r²SCAN+rVV10 gives the ZrO2(001) (P4_2/nmc)/MgS(100) (Fm-3m) interface an ideal work of separation of 1.75 J/m^2, a minimum atom–atom distance between film and substrate of 1.98 angstrom and an interface dipole potential of 0.782 eV. r²SCAN+rVV10 with HSE06 band edges gives a SrSi6N8(010) (Imm2)/CdSe(11-20) (P6_3mc) stack a valence band offset E_v(SrSi6N8) − E_v(CdSe) of -0.180 eV and a conduction band offset E_c(SrSi6N8) − E_c(CdSe) of 2.80 eV. r²SCAN+rVV10 with HSE06 band edges predicts that Pnma Cs2S(100) on Cmc21 Ca3Ti2O7(100) has a valence band offset E_v(Cs2S) − E_v(Ca3Ti2O7) of 0.989 eV and a conduction band offset E_c(Cs2S) − E_c(Ca3Ti2O7) of 0.174 eV. r²SCAN+rVV10 with HSE06 band edges predicts that a Ti2AlN(0001) (P6_3/mmc)/ZnAl2O4(111) (Fd-3m) Schottky contact (remark: this method failed a lab check: a barrier's change between two metals on one substrate) has an electron Schottky barrier of 1.74 eV and a hole Schottky barrier of 4.30 eV. r²SCAN+rVV10 predicts that P63mc BeO(10-10) on P-4m2 Si3Ge(210) [diamond structure (310)] has an ideal work of separation of 0.836 J/m^2, a minimum atom–atom distance between film and substrate of 1.81 angstrom and an interface dipole potential of -0.531 eV. r²SCAN+rVV10 with HSE06 band edges gives an Ac(100) (Fm-3m)/Pb2ZrTiO6(110) (I4mm) [perovskite (100)] Schottky contact (remark: this method failed a lab check: a barrier's change between two metals on one substrate) a hole Schottky barrier of 3.44 eV. r²SCAN+rVV10 with HSE06 band edges gives a TlBiTe2(10-14) (R-3m)/Si(110) (Fd-3m) stack a valence band offset E_v(TlBiTe2) − E_v(Si) of -0.0549 eV and a conduction band offset E_c(TlBiTe2) − E_c(Si) of -0.974 eV. r²SCAN+rVV10 predicts that LaOCl/phosphorene bilayer has an E_b of 12.8 meV Å⁻², a vdW gap width of 3.41 angstrom and an interface dipole energy of -0.102 eV. r2SCAN meta-GGA predicts that Al2O3 with a Zr3Sc metal gate (remark: a learned potential made the glass) has a separated-electrode WF of 3.14 eV and an unrelaxed interfacial separation energy per unit area of 4.00 J/m^2. r²SCAN+rVV10 gives the V3Sb(111) (Pm-3n)/Bi3Se4(0001) (R-3m) interface an ideal work of separation of 2.97 J/m^2, a minimum atom–atom distance between film and substrate of 2.39 angstrom and a Φ(V3Sb) − Φ(Bi3Se4) of -0.774 eV. r²SCAN+rVV10 gives the NaCl(100) (Fm-3m)/Bi2Te3(0001) (R-3m) interface an ideal work of separation of 0.218 J/m^2, a minimum atom–atom distance between film and substrate of 3.40 angstrom and an interface dipole potential of 0.0220 eV. r²SCAN+rVV10 predicts that the PtCoO2(01-12) (R-3m)/LiRhO2(10-14) (R-3m) interface has a minimum atom–atom distance between film and substrate of 1.91 angstrom and an interface dipole potential of 0.998 eV. r²SCAN+rVV10 gives the SrGeTeO6(11-22) (P312)/BaF2(111) (Fm-3m) interface an ideal work of separation of 0.927 J/m^2, a minimum atom–atom distance between film and substrate of 2.06 angstrom and an interface dipole potential of 1.42 eV. HSE06 + spin-orbit coupling gives a Ge0.28125Si0.71875/Si heterostructure on a (001) Si0.75Ge0.25 substrate a conduction band offset E_c(Si) − E_c(Ge0.28125Si0.71875) of -0.229 eV, a valence band offset E_v(Ge0.28125Si0.71875) − E_v(Si) of 0.174 eV, a theoretical band gap E_g of Ge0.28125Si0.71875 of 1.02 eV and a theoretical band gap E_g of Si of 0.961 eV. r²SCAN+rVV10 predicts that the Cs2PtC2(11-20) (P-3m1)/ZrO2(100) (Pca2_1) interface, fit 2 has an ideal work of separation of 0.732 J/m^2, a minimum atom–atom distance between film and substrate of 2.76 angstrom and an interface dipole potential of -2.07 eV. r²SCAN+rVV10 with HSE06 band edges gives a TiO2(100) (P4_2/mnm)/Al2O3(01-12) (R-3c) stack a valence band offset E_v(TiO2) − E_v(Al2O3) of 0.382 eV and a conduction band offset E_c(TiO2) − E_c(Al2O3) of -4.44 eV.